Simulation summary

the reaction Ru(dmbd)(CO)3* → Ru(dmbd)(CO)2* + CO* on Ru(0001), dmbd: 2,3-dimethylbutadiene
functional: harmonic transition-state theory on optB88-vdW//rev-vdW-DF2
remark: the same calculation in rev-vdW-DF2 missed its lab check on barriers; a ligand is bound by another atom than usual
log10 of the forward rate constant in s⁻¹ (200 °C): 9.4
log10 of the forward rate constant in s⁻¹ (300 °C): 10.0
log10 of the forward rate constant in s⁻¹ (400 °C): 10.4

hexagonal La2O3, Zn atom occupying a La lattice site (Zn_La), net magnetization 1 μB (q = -2), 0 μB (q = -3)
functional: HISS
remark: one charge is never the lowest (negative U); this method missed its lab check
transition level above valence band (-2/-3): 4.99 eV
transition level below conduction band (-2/-3): 0.90 eV

gas-phase reaction Y(NHMe)3 → YH(NHMe)2 + HN=CH2
functional: PBE0-D3(BJ)
magnitude of the transition state's imaginary frequency: 230 cm-1
C-H distance in the transition state (breaking bond): 2.472 Å
Y-N distance in the transition state (breaking bond): 2.419 Å
Y-H distance in the transition state (forming bond): 2.077 Å

4H-SiC, C interstitial (C_i), net magnetization 1 μB (q = +1), 2 μB (q = 0)
functional: HSE06 + one-dimensional multiphonon theory
remark: the spin is unsure; other routes probably dominate; such values missed their lab check badly, and real capture can be far faster
direct multiphonon capture cross-section at 300 K (electron capture at charge +1): 2.6e-18 cm²
direct multiphonon capture cross-section at 150 K (electron capture at charge +1): 3e-18 cm²
direct multiphonon capture cross-section at 450 K (electron capture at charge +1): 4.1e-18 cm²
direct multiphonon capture coefficient at 300 K (electron capture at charge +1): 5.1e-11 cm³/s
activation energy of the capture cross-section near 300 K (electron capture at charge +1): 0.01 eV

ClF3 adsorbed on the bare (110) facet of Mo, coverage 0.89 per nm², reacted: split into Cl (on Mo) and 3 × F (on Mo), 3 Cl-F bonds opened
functional: vdW-DF2
remark: the same calculation in r2SCAN+rVV10 missed its lab check
reactive adsorption energy from the gas (negative if exothermic): -13.00 eV

one Xe atom on freestanding O-doped porous graphene (one C₆ ring removed, O substituting for the 6 rim atoms), at the saddle point for passage through the sheet
functional: r2SCAN+rVV10
deformation energy of the sheet: 0.13 eV
net spin moment: 0.00 μB

180° domain wall on the (110) plane in tetragonal BaTiO3, out-of-plane-polarized, biaxial in-plane strain ε_∥ = -3%
functional: DFT (PBEsol)
remark: not checked against measurements
wall energy: 42.8 mJ/m²
barrier for the whole wall to move one step: 109.6 mJ/m²
change in polarization across the wall: 110.7 μC/cm²

layered hexagonal (held flat) AlN with Zn on 8.33% of the cation sites and Si on 8.33% of the cation sites, stress-free, one quasi-random Al40Zn4Si4N48 cell
functional: r2SCAN meta-GGA
remark: not checked against measurements
lattice constant a: 3.287 Å
lattice constant c: 4.180 Å

single Ni atom on freestanding 1H-MoS2 monolayer with one S vacancy in the top S layer
functional: RPBE on r2SCAN+rVV10 geometries
remark: not checked against measurements
barrier to pass through the sheet from where it lands (from above): 4.30 eV
barrier to pass through the sheet from where it lands (from below): 3.38 eV

gas-phase dissociation BiPh2 → BiPh + Ph
functional: ωB97M-V//ωB97X-D3(BJ)
remark: not checked against measurements
bond dissociation energy at 0 K: 2.27 eV

the gas-phase reaction Ti(NHMe)(NMe2)3 → TiH(NMe2)3 + HN=CH2
functional: transition-state theory on PBE0-D3(BJ)
remark: not checked against measurements
log10 of the high-pressure rate constant in s⁻¹ (200 °C): -11.7
log10 of the high-pressure rate constant in s⁻¹ (300 °C): -7.4
log10 of the high-pressure rate constant in s⁻¹ (400 °C): -4.3

clean W(110) surface, surface W atom (bonded to 10 W, and to C and O of the adsorbate; 0.1 Å above the adsorbate-free surface's top heavy atom; one of 3 alike) beside the adsorbed product of the step Ru(dmbd)(CO)3 → Ru(dmbd)(CO)2* + CO* (dmbd = 2,3-dimethylbutadiene), coverage = 0.88/nm2
functional: RPBE ΔSCF on r2SCAN+rVV10 geometries
remark: its lab check passed, but had no case like this; the product may have lower forms
core-level W 4f7/2 binding energy (from the Fermi level, calibrated to one measured line): 31.33 eV
core-level W 4f7/2 binding-energy shift (relative to the substrate's own line): -0.06 eV

gaseous Nb(NMe2)3, name: tris(dimethylamido)niobium
functional: ωB97M-V//ωB97X-D3(BJ)
remark: not checked against measurements
vertical ionization energy: 5.89 eV
adiabatic ionization energy: 5.11 eV

unsupported (100) nanosheet comprising 8 cationic layers of t-HfO2 (P42/nmc), indexing cell 3.6 Å × 3.6 Å × 5.2 Å, H2O uptake of 4 per 37 Å² per side
functional: r2SCAN+rVV10
remark: not checked against measurements; it may have no barrier to the lower form; some molecules are loosely bound and turn easily; sensitive to the arrangement of H; only metastable
magnitude of the difference between its faces' vacuum levels: 0.58 eV

gas-phase silylation MoH2Cp2 + SiH2Cl2 → MoH(SiHCl2)Cp2 + H2
functional: r2SCAN-D4//ωB97X-D3(BJ)
remark: not checked against measurements
activation enthalpy at 298 K (from separated reactants, singlet path): 151.0 kJ/mol

cubic Y2O3 (No. 206), O interstitial complexed with an O interstitial (O_i–O_i), lowest-energy configuration for each charge state
functional: DD-r2SCAN
remark: the supercell may bias an open shell's anisotropy; not checked against measurements
lowest principal value of the elastic dipole (positive if it expands the crystal) (charge +1, Fermi level at the valence band top): 7.5 eV
middle principal value of the elastic dipole (positive if it expands the crystal) (charge +1, Fermi level at the valence band top): 18.3 eV
highest principal value of the elastic dipole (positive if it expands the crystal) (charge +1, Fermi level at the valence band top): 23.1 eV

sphalerite-structure Ga0.75Sc0.25N:In (16.7 at.% of cations), fully relaxed Ga28Sc12In8N48 supercell, one special quasi-random structure
functional: r2SCAN meta-GGA
remark: the same calculation in HSE06 missed its lab check
calculated band gap (counting any defect levels): 2.23 eV

monoclinic ZrO2 (P21/c), vacancy of O, on the O site with 3 Zr neighbours at a mean 2.09 Å, net spin 0 μB at charge +2 and 1 μB at charge +1
functional: DD-r2SCAN
remark: the host also self-traps holes; such values missed their lab check
emission width at 0 K (hole capture at charge +1): 0.54 eV

the reaction SiH3SiH* → SiH3* + SiH* on Co/Si-terminated CoSi(100)
functional: harmonic transition-state theory on r2SCAN+rVV10//rev-vdW-DF2
remark: the same calculation in rev-vdW-DF2 missed its lab check on barriers; the slab's lower magnetic state isn't used
log10 of the forward rate constant in s⁻¹ (200 °C): 9.2
log10 of the forward rate constant in s⁻¹ (300 °C): 9.9
log10 of the forward rate constant in s⁻¹ (400 °C): 10.3
log10 of the backward rate constant in s⁻¹ (300 °C, per site at unit coverages): 10.8

180° ferroelectric domain wall lying in the (10-10) plane of wurtzite Zn0.917Be0.083O, zigzag-type IDB*, one random solid-solution snapshot, N = 216 sites
functional: r2SCAN+rVV10
lattice constant a (of a single domain): 3.175 Å
lattice constant c (of a single domain): 5.132 Å

bare Si(100), with buckled dimers (p(2×2)), C atom (in C2H5S; bonded to 2 H, C and S) of reacted EtSH (split into C2H5S (on Si) and H (on Si)), coverage 0.85 per nm²
functional: HSE06 ΔSCF on r2SCAN+rVV10 geometries
remark: its lab check passed, but had no case like this; other products may be lower
core-level C 1s binding energy (from the vacuum level of the adsorbate-free surface, calibrated to one measured line): 290.19 eV

tetragonal P42/nmc HfO2 with Ba substituting 3.12% of the cation sites and charge-compensating vacancies on 1.56% of the O sites, fully relaxed Hf31BaO63 supercell, one special quasi-random structure
functional: HSE06 on r2SCAN+rVV10 geometries
remark: not checked against measurements; the tetragonal cell is distorted, and is tetragonal only on average
calculated band gap (counting any defect levels): 6.00 eV

Al3Sc intermetallic (No. 221), suspended (111)-oriented film, 1.18 nm in thickness,, slab of 5 atomic layers, ordered H adlayer (3.5 atoms/nm²) on the top surface, 300 K, transport along [1-21]
functional: RPBE on rescaled r2SCAN geometries
remark: not checked against measurements
ballistic conductance per width: 4.74 G₀/nm
ballistic conductance per cross-sectional area: 0.307 ×10¹⁵ S/m²
ratio to the bulk's ballistic conductance per area: 0.553
ratio to the bulk's conductivity (at the same constant relaxation time): 0.301
ratio to the clean film's ballistic conductance (along the same crystal direction): 0.901

amorphous indium gallium zinc oxide (In:Ga:Zn = 4:1:1 in atomic ratio) with interstitial oxygen, charge 0, as a peroxide ion, with O bonded to Ga at 1.94 Å, Zn at 2.11 Å, In at 2.47 Å, and O bonded to In at 2.25 Å, In at 2.29 Å
functional: r2SCAN meta-GGA
remark: a learned potential made the glass
O-O bond length: 1.491 Å
highest harmonic wavenumber of the defect's atoms, with the host held: 829 cm-1
mean Bader charge of that O: -0.71 e